First-principles data

Hf2MnPt9 (P4/mmm) / SevenNet-l3i5 (machine-learned potential) / lowest optical phonon frequency at Γ (imaginary shown as negative): 52.03 cm-1
Ir3Sc2Sn2 (R3m) / HSE06 / volume: 18.2 Å^3/atom
Co6Ni3Ti2W (R3m) / PBEsol (remark: without LO-TO splitting) / ω_max(Γ): 310 cm-1
Ba3SnTe4 (Pmm2) / GAM / calculated bandgap: 1.17 eV
F7Na3Ru (Cm) / PBEsol / bulk elastic modulus: 29 GPa
MnVSe3 (P21/m), +2.25% biaxial strain in the (001) plane, other dimensions held / r2SCAN+rVV10 (remark: doubtful: the gap is so narrow that the bands may be crossed or inverted) / calculated bandgap: 0.03 eV
O6ScTaZr (P4_2nm), pressure: 15 GPa / r2SCAN / unit-cell edge length a: 4.691 angstrom / unit-cell edge length c: 9.413 angstrom / calculated density: 6.625 g cm⁻³ / average nearest-neighbour interatomic distance: 1.983 angstrom / minimum first-shell distance around Zr: 2.041 angstrom / maximum first-shell Zr–neighbour separation r_max: 2.081 angstrom
Mo3S2Se2Te2 (Cm), pressure: 1.5 GPa / r2SCAN+rVV10 (remark: doubtful) / electron effective mass m*: 0.62 m0